1. Cl at the Σ7(321)[-111] symmetric tilt GB in fcc Ir, substituting for Ir, 3.62 solute atoms per nm²: DFT (r2SCAN) (remark: the solute changed the boundary's structure) smallest distance between an chlorine atom and any iridium atom 2.36 Å, chlorine solute charge by Bader partitioning -0.33 e, grain boundary expansion relative to the clean boundary, measured along the boundary normal 0.10 Å